DFT results

At the SG4 level, Ti2Pd2AlSb (Ama2) (pressure: 2.5 GPa) shows a computed minimum direct band gap of 0.617 eV.
At the GGA-PBEsol level, Pb3Zn3Se5Te (P3m1) shows a computed minimum direct band gap of 1.066 eV.
According to DFT-LDA, BaSnF6 (barium hexafluorostannate) (Fm-3m) (biaxial ε∥ = -0.8%, (111) plane) has a computed minimum direct band gap of 5.703 eV.
According to HSE03, CaAg2S2 (P-3m1) (pressure: 5 GPa) has a computed minimum direct band gap of 1.772 eV, an orientationally averaged effective hole mass (harmonic average) of 0.459 m_e and a median ħω of optical transitions of 6.311 eV.
At the r²SCAN level, Ga2SeS (P2_1/m) shows a computed minimum direct band gap of 1.714 eV.
According to DFT-LDA, alpha-NbO2 (I41/a) has a computed minimum direct band gap of 0.434 eV.
At the HSE level, ZrSnS4 (P-4m2) shows a computed minimum direct band gap of 1.808 eV.
At the rVV10 level, C2Cl4N3P (Cmcm) (-3% uniaxial strain parallel to [001]) shows a computed minimum direct band gap of 3.491 eV.